Simulation summary

- Ni2Mg3Tb2 in Cmmm: r2SCAN principal EFG component Vzz at the Ni site 5.89 ×10²¹ V/m², (Vxx − Vyy)/Vzz at the Ni site 0.66, absolute value of the nuclear quadrupole coupling constant of nickel 23.1 MHz, Ni NQR frequency ν_NQR (highest line) 12.4 MHz
- Zn3PdCa4 in Pmm2: r2SCAN principal EFG component Vzz at the Pd site -4.79 ×10²¹ V/m², (Vxx − Vyy)/Vzz at the Pd site 0.79, absolute value of the nuclear quadrupole coupling constant of palladium 76.4 MHz, Pd NQR frequency ν_NQR (highest line) 20.9 MHz
- NiZnGe in I4/mmm: r2SCAN principal EFG component Vzz at the Ni site -3.19 ×10²¹ V/m², (Vxx − Vyy)/Vzz at the Ni site 0.00, absolute value of the nuclear quadrupole coupling constant of nickel 12.5 MHz, Ni NQR frequency ν_NQR (highest line) 6.25 MHz, principal EFG component Vzz at the Zn site 11.1 ×10²¹ V/m², (Vxx − Vyy)/Vzz at the Zn site 0.75
- InNa3K2O4 in Pnnm: r2SCAN principal EFG component Vzz at the In site 4.62 ×10²¹ V/m², (Vxx − Vyy)/Vzz at the In site 0.79, absolute value of the nuclear quadrupole coupling constant of indium 86.2 MHz, In NQR frequency ν_NQR (highest line) 13.6 MHz